First-principles data

r2SCAN gives N on O's site next to interstitial H in α-quartz SiO2 (P3221) (charge 0, C1 symmetry, local vibrational mode: the 3rd highest of 3, an asymmetric Si-N-Si stretch, in a phonon gap) (remark: its lab check passed, but had no case like this) a harmonic wavenumber shift Δν for ¹⁵N-for-¹⁴N substitution at the defect's nitrogen atom of -15.1 cm⁻¹.
HSE06 on r2SCAN geometries predicts that an O atom (bonded to 1 In and 2 Ga; 2.79 Å from the defect) at an O vacancy holding two H (charge +2; as one H on metal and a hydroxyl; the missing O was bonded to 1 In and 2 Ga; nearest metals Ga at 1.8 Å, Ga at 1.9 Å, In at 2.4 Å, Ga at 3.4 Å and In at 3.8 Å) in amorphous In-Ga-O with In:Ga = 1:1 (remark: such values missed their lab check; a learned potential made the glass) has a ¹⁷O C_Q of 5.08 MHz.
HISS gives an interstitial O2 in amorphous InGaZnO_x (In:Ga:Zn = 1:1:2) (void-adjacent site where it sits as triplet O2 in charge state 0, neither O bonded to a metal) (remark: a learned potential made the glass; not checked against measurements, and a related check on crystals missed; one site in one model; includes a lasting rearrangement of the glass) a correlation energy U including structural relaxation of -0.68 eV.
r2SCAN+rVV10 predicts that an unsupported (100) nanosheet of 5 cation layers taken from cubic rock-salt GaN (Fm-3m) (before adsorption) (remark: not checked against measurements) has a vertical distance from cation layer 1 to cation layer 2, counted from the surface and averaged over the upper and lower faces of 2.054 Å and a vertical distance from cation layer 2 to cation layer 3, counted from the surface and averaged over the upper and lower faces of 2.116 Å.
r2SCAN on r2SCAN+rVV10 geometries predicts that adsorbed atomic S on hydroxylated α-Al2O3(0001) termination with 15.3 μ-OH/nm² (at a coverage of 0.73/nm²) has an adsorbate-induced vacuum level shift relative to the adsorbate-free surface of 0.68 eV.
rev-vdW-DF2 gives the reaction HMe-amd* → Me-amd* + H* on Al/Sc-terminated Al3Sc(111) (HMe-amd: N,N'-dimethylacetamidine, Me-amd: N,N'-dimethylacetamidinate) (remark: this method missed its lab check) an activation energy from the adsorbed reactant of 0.75 eV and an energy of the activated complex relative to the reactant in the gas phase of -0.99 eV.
LAK on r2SCAN geometries gives an In atom (with a share of the trapped electrons; neighbours O at 2.16, 2.21, 2.29 and 2.62 Å; nearest metal Zn at 3.09 Å; 3.19 Å from the defect) at an O vacancy holding one H (charge -1; as H on metal; the missing O was bonded to 1 In, 1 Ga and 1 Zn; nearest metals Ga at 1.7 Å, Zn at 1.9 Å, Zn at 2.9 Å, In at 3.2 Å and In at 3.6 Å) in low-density a-InGaZnO4 (ρ = 5.24 g/cm³) (remark: such values missed their lab check, which had only other elements; a learned potential made the glass; it may ionize in a larger cell; metals trap two of the electrons, and in HSE06 such forms are almost never as stable as charge +1) a ¹¹⁵In quadrupole coupling C_Q (eQV_zz/h) of -138 MHz and a quadrupolar asymmetry of 0.54.
HSE06 ΔSCF on r2SCAN+rVV10 geometries gives a C atom (bonded to 3 H and Al; one of 2 alike) of intact adsorbed AlMe2(OiPr) on (0001) face of beta-Si3N4 bearing 6.0 NH2 and 6.0 NH species per square nanometre (at a coverage of 0.67/nm²) (remark: not checked against measurements) a C 1s CLS (reference: C bonded to 3 H and Al in AlMe2(OiPr) gas) of -2.43 eV.